hybrid DFT (HSE06) gives Ca3OsSc2 in P4/mmm (remark: without LO-TO splitting) a top zone-centre optical mode of 312 cm⁻¹.

PET-OMat-S (machine-learned potential) gives Al2In2N7Sc3 in R-3m (+2% biaxial strain in the (0001) plane, other dimensions held) (remark: without LO-TO splitting) a top zone-centre optical mode of 622 cm⁻¹.

MACE-MPA-0+D3(BJ) (machine-learned potential) gives Bi2SSb2SeTe4 in Cm (+2% uniaxial strain along [001]) (remark: without LO-TO splitting) a top zone-centre optical mode of 209 cm⁻¹.

bond-order (force field) predicts that Cd4SeTe3 in Pm (-0.5% biaxial strain in the (001) plane) (remark: without LO-TO splitting) has a top zone-centre optical mode of 210 cm⁻¹.

MACE-MPA-0 (machine-learned potential) gives VNbC2 in Pmm2 (remark: without LO-TO splitting) a top zone-centre optical mode of 555 cm⁻¹.

vdW-DF3-opt2 predicts that SrTe in Pm-3m (on the lattice of BaTe) (remark: without LO-TO splitting) has a top zone-centre optical mode of 45 cm⁻¹.

PBE0 predicts that double perovskite GeLa2MgO6 (remark: without LO-TO splitting) has a top zone-centre optical mode of 735 cm⁻¹.

r²SCAN+D3(BJ) predicts that GaInSSe in P63mc (+1.5% shear strain between [1-100] and [0001]) (remark: without LO-TO splitting) has a top zone-centre optical mode of 312 cm⁻¹.

DFT (r2SCAN) gives As2Co2Ta in P-3m1 (on the lattice of TaCo2P2) (remark: without LO-TO splitting) a top zone-centre optical mode of 402 cm⁻¹.

DFT (PBEsol) predicts that Al4As3In2P3 in P3m1 (remark: without LO-TO splitting) has a top zone-centre optical mode of 447 cm⁻¹.

DFT (PBEsol) predicts that Cu4P2Sr in R-3m (on the lattice of BaCu4P2) (remark: without LO-TO splitting) has a top zone-centre optical mode of 269 cm⁻¹.

modified Tersoff (force field) predicts that BC8 silicon (at 6 GPa) (remark: without LO-TO splitting) has a top zone-centre optical mode of 571 cm⁻¹. As measured, Si (Fd-3m) at ambient pressure has a highest zone-centre phonon of 523 cm⁻¹ (298 K, Raman scattering).